Calculated properties

Task: estimate the r2SCAN meta-GGA result for a complex of N at the S position and W at the Mo position in molybdenite (MoS₂) (P6₃/mmc, No. 194) (2H structure, lattice parameters fixed at measured values, net charge -1) (remark: such values missed their lab check, which had only other elements).
Answer: initial-state contribution to the S 2p XPS binding-energy shift from the pristine crystal, averaged over 2 atoms 4.0 Å from the defect centre -0.48 eV and Mo 3d XPS binding energy shift from the pristine host (initial-state approximation, one atom 4.1 Å away from the defect center) -0.40 eV